Simulation summary

## PS4Sr (001) surface (space group No. 2), 14.9 Å film
DFT (PBEsol) results
surface energy: 0.22 J/m²

## magnesium lanthanum iridium germanide MgLa2Ir3Ge4 (space group No. 21), Pb atom occupying a Ge lattice site (site 1 of 3), 1 in 12
SevenNet-0 (machine-learned potential) results
substitution energy: 1.39 eV

## Ag3Cu4 (space group R-3m)
mBEEF results
density of states within about 0.2 eV of the Fermi level: 0.274 states/eV per atom

## BGaInP3 (space group No. 8), neutral interstitial H atom, 36-atom cell
vdW-DF2 results
net spin moment of the cell: 0.996 μB
largest spin moment on one atom: 0.306 μB

## lithium mercury tin telluride Li2HgSnTe4 (space group No. 121), Pb atom occupying a Sn lattice site, 1 in 4
MS1 results
remark: doubtful: it includes the strain energy of another functional's geometry
substitution energy: 0.50 eV

## strontium sulfide SrS3 (space group No. 41), (100) surface, 6.7 Å film
MS-B86bl results
electron affinity: 3.03 eV

## strontium titanium oxide Sr4Ti4O11 (space group No. 25)
r2SCAN meta-GGA results
density of states within about 0.4 eV of the Fermi level: 0.240 states/eV per atom
spin polarisation near the Fermi level: 29.01 %
largest spin moment on one atom: 0.268 μB

## FeSi-type AlPt, Mg atom occupying an Al lattice site, 6.25% Mg
r2SCAN meta-GGA results
density of states within about 0.4 eV of the Fermi level: 0.269 states/eV per atom

## ThCr2Si2-type As2BaRh2 (101) surface, 7.7 Å film
WC results
density of states within about 0.2 eV of the Fermi level: 0.306 states/eV per atom

## cesium lutetium telluride CsLuTe2 (space group No. 166), (11-20) surface, 8.8 Å film
DFT (PBEsol) results
ionization potential: 4.27 eV

## titanium niobium tantalum carbide TiNb4TaC6 (space group No. 1), neutral C vacancy (next to 4 Nb and 2 Ta), 36-atom cell
r2SCAN meta-GGA results
mean outward shift of the defect site's first shell of neighbours: 0.097 Å
largest shift of a host atom: 0.118 Å

## tantalum niobium molybdenum phosphide TaNbMoP3 (space group No. 38), (010) surface, 8.1 Å film
HSE06 hybrid DFT results
remark: doubtful: the cells may differ in a second way, such as a distortion that only some of them made, so their differences needn't come from the stated change
work function: 4.31 eV

## MoS3SeW, 2D sheet
N12 results
remark: doubtful
ionization potential: 5.68 eV

## barium tin niobium oxide BaSnNb2O8 (space group No. 12), (100) surface, 4.5 Å film
vdW-DF3-opt2 results
electron affinity: 4.36 eV

## Al8P5Sb3 (space group Amm2), Ge substituting for P (site 1 of 4), 1 in 20
DFT-LDA results
substitution energy: 1.63 eV

## CuSbF6 (space group Fm-3m), Bi substituting for Sb, 1 in 4
PBEsol+DMFT results
largest lasting moment of a d shell in the paramagnet: 0.957 μB
largest instantaneous moment of a d shell: 0.992 μB

## FeGa3 intermetallic (space group No. 136), Zr atom occupying a Ga lattice site (2-fold site), 1 in 24
r2SCAN meta-GGA results
remark: doubtful
net spin moment of the cell: 1 μB
largest spin moment on one atom: 0.828 μB

## potassium gold selenide KAuSe (space group No. 63), (100) surface, 9.7 Å film
r2SCAN meta-GGA results
ionization potential: 4.49 eV

## tantalum niobium vanadium nitride Ta4NbVN6 (space group No. 174)
DFT (PBEsol) results
density of states within about 0.4 eV of the Fermi level: 0.178 states/eV per atom

## barium strontium vanadium oxide Ba2SrV2O8 (space group No. 166)
GAM results
energy of formation: -2.53 eV per atom

## Ti4InSiC2 (space group P-6m2), (11-20) surface, 7.7 Å film
vdW-DF2 results
work function: 3.87 eV

## SmCu2In intermetallic (space group No. 225), (110) surface, 4.7 Å film
PBEsol+SOC results
remark: not the ground state
work function: 2.69 eV

## Hf3ZrRu4Co16 intermetallic (space group No. 215)
DFT (PBEsol) results
net moment: 1.05 μB per atom

## PtNi2Cu5 intermetallic (space group No. 139)
DFT (PBEsol) results
elastic constant C33: 238.2 GPa
elastic constant C44: 110.2 GPa
Poisson's ratio (Hill average): 0.347
longitudinal speed of sound in a polycrystal: 5.054 km/s
transverse speed of sound in a polycrystal: 2.444 km/s
elastic Debye temperature: 361.6 K

## Ba4C2CuNaO10 (space group No. 121), neutral O interstitial, 36-atom cell
GW (G0W0@r2SCAN) results
calculated widest gap near the Fermi level: 3.562 eV
calculated gap between filled and empty levels: 3.562 eV

## Mg4La2PtCu (space group Amm2)
PET-OMat-S (machine-learned potential) results
volume: 23.5 Å³ per atom

## Ti6IrCo intermetallic (space group No. 139)
PET-OMat-S (machine-learned potential) results
energy of formation: -0.36 eV per atom

## rubidium potassium rhodium fluoride Rb2KRhF6 (space group No. 225), Tl atom occupying a K lattice site, 1 in 4
r2SCAN+rVV10+SOC results
substitution energy: 2.96 eV

## Mg2CrRh5B2 (space group P4/mbm), Ga substituting for B, 1 in 8
r2SCAN meta-GGA results
remark: not the ground state
lattice constant a: 9.423 Å
lattice constant c: 2.953 Å
mean distance from the doped site to its 6 nearest neighbours: 2.348 Å
change in volume per atom: 2.509 %

## VRh5 intermetallic, slab model of the (010) surface, about 11 Å thick, with Ru for the outermost Rh
r2SCAN meta-GGA results
calculated band gap: 0.00 eV

## V2FePt3 (space group Cmmm), (010) surface, 11.3 Å film
DFT (PBEsol) results
remark: not the ground state; doubtful
net moment: 0.10 μB per atom

## chromium tin selenide Cr4SnSe8 (space group No. 166), neutral Se vacancy (site 1 of 2), 26-atom cell, from the pure elements
DFT (PBEsol) results
defect formation energy: 1.34 eV